Calculated properties

formula & space group & case & functional & remark & result \\
\hline
the hcp Ru(10-10) / 6.9 O atoms per nm² / hcp Ru(10-10) junction & - & listed from the bottom up, close-packed rows parallel & r²SCAN & this method missed its lab check; an idealized interface; the parted faces rebuild & separation energy per unit area at the weakest plane 4.02 J/m² \\
wurtzite GaN & - & H at the N position (HN), zero net charge, vacancy-interstitial-type complex with hydrogen off-center, concentration 1x10^20 cm^-3 & r2SCAN + T-matrix and Boltzmann transport & this method missed its lab check & mean phonon-defect scattering rate at 1 THz (mass perturbation only) 0.0015 ns⁻¹; mean phonon-defect scattering rate at 1.5 THz (mass perturbation only) 0.0074 ns⁻¹; mean phonon-defect scattering rate at 2 THz (mass perturbation only) 0.022 ns⁻¹; mean phonon-defect scattering rate at 3 THz (mass perturbation only) 0.10 ns⁻¹; mean phonon-defect scattering rate at 4 THz (mass perturbation only) 0.37 ns⁻¹; mean phonon-defect scattering rate at 6 THz (mass perturbation only) 0.71 ns⁻¹ \\
vapor-phase conversion of SiHCl$_{3}$ and SiH$_{2}$I$_{2}$ into SiCl$_{3}$I and SiH$_{3}$I by exchange of ligands & - & - & transition-state theory with Eckart tunneling on ωB97M-V//ωB97X-D3(BJ) & not checked against measurements & log10(k$_{∞}$/cm³ molecule⁻¹ s⁻¹) at 100 °C -43.1; log10(k$_{∞}$/cm³ molecule⁻¹ s⁻¹) at 200 °C -37.1; log10(k$_{∞}$/cm³ molecule⁻¹ s⁻¹) at 300 °C -33.2; log10(k$_{∞}$/cm³ molecule⁻¹ s⁻¹) at 400 °C -30.4 \\
Ru at the bcc Mo Σ9 (221)[1$\bar{1}$0] symmetric tilt GB & - & 1 solute atom per 0.89 nm² & RPBE & only its sign in r2SCAN was checked against measurements & change in ideal work of separation per segregant atom, Rice-Wang thermodynamic model, segregant at its most favourable site on either fracture surface (negative if embrittling) 0.44 eV \\
baddeleyite (ZrO$_{2}$) & - & Zr self-interstitial (Zr$_{i}$), charge -1, spin 1/2, about C1 symmetry, nucleus: Zr with 7 O at 2.04 to 2.29 Å, 3.37 Å from the atom with the most spin & DD-PBE0 on HSE06 geometries & not checked against measurements & quadrupolar coupling constant of ⁹¹Zr -28.3 MHz \\
gas-phase reaction ReCp(C2H4)(CO)2 → ReCp(CO)2 + C2H4 & - & - & PBE0-D3(BJ) & not checked against measurements & bond dissociation energy at 298 K (as an enthalpy) 226.4 kJ mol⁻¹; molar reaction entropy Δ_rS_m at 298 K and 1 bar 169 J/(mol K) \\
gaseous AsCl2(SH) & - & name: dichloro(sulfanyl)arsine & ωB97X-D3(BJ) & - & minimum center–ligand bond length r(As–Cl) 2.161 Å; maximum As–Cl distance (central atom to ligand) 2.173 Å; internuclear separation R(As–S) 2.212 Å; ∠Cl–As–Cl 98 degrees; minimum Cl-As-S angle 95 degrees; max. bond angle Cl-As-S 101 degrees \\
wurtzite-structure GaN with 8.33% of its cation sites occupied by Er & - & σ = 0, monodomain, single SQS configuration, Ga$_{44}$Er$_{4}$N$_{48}$ & HSE & the same calculation in r2SCAN+rVV10 missed its lab check & piezoelectric charge constant d33 4.5 pm/V; piezoelectric charge constant d31 -2.1 pm/V; piezoelectric charge constant d15 -3.2 pm/V; effective thin-film piezoelectric constant d33,f, clamped in plane, along c 3.15 pm/V \\
dissociation of adsorbed IrF$_{5}$ into adsorbed IrF$_{4}$ and F on Ir(111) & - & - & harmonic transition-state theory on RPBE//rev-vdW-DF2 & further bonds break past the saddle & decadic logarithm of the forward rate coefficient in s⁻¹ at 200 °C 8.4; decadic logarithm of the forward rate coefficient in s⁻¹ at 300 °C 9.2; decadic logarithm of the forward rate coefficient in s⁻¹ at 400 °C 9.8; log10 of the reverse rate coefficient in s⁻¹ per surface site at 300 °C, for unit coverages of the reacting species 5.0 \\
Si(111), with one H on each top Si atom & - & etch step (*Si)GeHCl2 + H2O(g) → *SiH + GeHCl2(OH)(g) (H2O breaking the last Ge-Si back bond), 1.15 nm² cell & rev-vdW-DF2//r2SCAN+rVV10 & not checked against measurements & adsorption energy ΔE$_{ads}$ of the unreacted species (more negative = more strongly bound) -0.25 eV; ΔE (separated reactants → separated products) 0.37 eV; reaction energy from separated reactants to adsorbed products 0.13 eV; desorption energy E$_{des}$ of the volatile product 0.24 eV \\
amorphous InGaZnO4 & - & O atom (neighbours Zn at 1.87 Å (which has 4 O), Zn at 1.97 Å (5 O), In at 2.04 Å (6 O)), defect-free, quenched sample 7, 1 eV broadening, energy scale calibrated to ZnO's measured peak & LAK with a full core hole on r2SCAN geometries & not checked against measurements; a learned potential made the glass & O K-edge XAS peak cross-section (1st of 4 peaks) 0.72 Mb; O K-edge absorption cross section at the 2nd of 4 peaks 0.84 Mb; oxygen K-edge X-ray absorption cross section at peak 3 of 4 0.86 Mb; O K-edge XAS peak cross-section (peak 4 of 4) 0.41 Mb \\
MoI$_{3}$ on the Si-terminated (110) surface of Mo$_{5}$Si$_{3}$ & - & - & RPBE//rev-vdW-DF2 & the same calculation in rev-vdW-DF2 missed its lab check & E$_{ad}$ (negative = bound) -3.92 eV; formation energy relative to Mo(s), HI(g) and H$_{2}$(g) -3.58 eV \\
SiOCH modeled as methylated amorphous SiO$_{2}$ with 2.8 Si-CH$_{3}$ and 1.4 OH groups per nm², following O-H* + MoO$_{2}$Br$_{2}$ → O-MoO$_{2}$Br* + HBr & - & reaction MoO2Br* + H2 → MoHO2* + HBr, 1.45 nm² supercell & optB88-vdW//r2SCAN+rVV10 & not checked against measurements; one patch of a glass that a learned potential made; the slab may have a lower form & ΔE‡ (from the adsorbed state) 1.56 eV; TS energy relative to separated reactants 1.48 eV; final-state energy with products adsorbed, relative to reactants at infinite separation 1.16 eV; ΔE$_{rxn}$ (separated reactants → separated products) 1.57 eV; energy required to desorb the gaseous product 0.42 eV \\
Si0.5Ge0.5(100)-(2×1), with one H on each dimer atom & - & etch step (*GeH)(*Si)2SiF + HF(g) + H2O(g) → (*GeH)(*Si)SiF2 + *SiH + H2O(g) (HF breaking the Si-Si back bond, with H2O as the proton's relay), at the Si that starts bonded to F at 1.62, Si at 2.35, Si at 2.36 and Ge at 2.46 Å, whose 2.36 Å bond breaks, 1.22 nm² cell & rev-vdW-DF2//r2SCAN+rVV10 & not checked against measurements; one random arrangement of the alloy & E(slab with both reactants co-adsorbed) − E(slab) − ΣE(isolated molecules) -0.87 eV; ΔE (separated reactants → separated products) -0.84 eV; reaction energy from separated reactants to adsorbed products -1.14 eV; desorption energy E$_{des}$ of the volatile product 0.30 eV \\
Re & P63/mmc & dissolved Ni & r²SCAN & this method missed its lab check on differences between solutes & activation energy for vacancy-mediated diffusion at equilibrium, referenced to the most stable site 5.09 eV \\
MoO$_{2}$Br$_{2}$ + SiH$_{2}$Cl$_{2}$ → MoO$_{2}$(SiHCl$_{2}$)Br + HBr (silylation, gas phase) & - & - & ωB97X-D3(BJ) & - & activation entropy ΔS‡ at 298 K and 1 bar for the singlet pathway from isolated reactants -157.4 J/(mol K); ZPE contribution to ΔH‡ relative to the separated reactants on the singlet surface -6.8 kJ mol⁻¹ \\